DFT results

Calculations on the reaction SiHF3* → SiF3* + H* on Si-terminated tetragonal WSi2(112) with RPBE//rev-vdW-DF2 yield a transition-state energy relative to the adsorbed reactant of 0.69 eV and a transition-state energy relative to the gas-phase reactant of 0.79 eV.